First-principles data

We ran PBEsol (partly with r2SCAN force constants) + T-matrix and Boltzmann transport on interstitial fluorine in 4H-SiC (P6_3mc, #186) (4H, q = +1, without phonon-carrier scattering, isotropic average) (remark: the same calculation in r2SCAN missed its lab check on dopants that give free carriers; the defect's scattering is probably a little low; rough, as an atom is too loosely held to be harmonic) and found that its lattice thermal conductivity (LTC) with 1 × 10^17 defects/cm^3 at room temperature is 424 W/m·K, its κ_L at room temperature with 1 × 10¹⁸ defects/cm³ is 413 W/m·K, its lattice heat conductivity for 1 × 10¹⁹ defects per cubic centimeter at room temperature is 364 W/m·K, its lattice thermal conductivity κ_L (300 K, 1e20 defects/cm³) is 233 W/m·K and its lattice thermal conductivity at room temperature for a defect concentration of 1 × 10²¹ cm⁻³ is 96.4 W/m·K.